cubic CsSrCl3 (Pm-3m), (310) surface | r2SCAN+rVV10 (remark: perhaps lowered by a distortion) | surface energy: 0.33 J/m2